a collision-limit estimate on PBE0-D3(BJ) predicts that the gas-phase reaction Al(SiH3)Cl2 → AlCl2 + SiH3 (remark: not checked against measurements) has a log10 of an upper bound on the high-pressure rate constant in s⁻¹ (200 °C) of -13.6, a log10 of an upper bound on the high-pressure rate constant in s⁻¹ (300 °C) of -8.1 and a log10 of an upper bound on the high-pressure rate constant in s⁻¹ (400 °C) of -4.3.
a collision-limit estimate on PBE0-D3(BJ) gives the gas-phase reaction Ca(Me-amd)2 → Ca(Me-amd) + Me-amd (Me-amd: N,N'-dimethylacetamidinato) (remark: not checked against measurements) a log10 of an upper bound on the high-pressure rate constant in s⁻¹ (200 °C) of -23.9, a log10 of an upper bound on the high-pressure rate constant in s⁻¹ (300 °C) of -16.1 and a log10 of an upper bound on the high-pressure rate constant in s⁻¹ (400 °C) of -10.6.